DFT results

Task: estimate the the Bethe-Salpeter equation (on r2SCAN's bands) result for LiNO₂ (space group Imm2, No. 44).
Answer: S$_1$ exciton binding energy (BSE) 3.438 eV, E(first bright exciton) − E(S$_1$) 2167 meV, total oscillator strength of the lowest bright exciton 0.19 per nm³, f$_{osc}$ (first bright exciton, optimal polarization) 0.6 per nm³ and exciton energy difference E(S$_1$) − E(T$_1$) 1018.3 meV

Task: estimate the the Bethe-Salpeter equation (on r2SCAN's bands) result for Cs2KSbCl6 (space group Fm-3m).
Answer: S$_1$ exciton binding energy (BSE) 1.047 eV, E(first bright exciton) − E(S$_1$) 0.000 meV, total oscillator strength of the lowest bright exciton 2.69 per nm³ and ΔE$_{ST}$ 1071.3 meV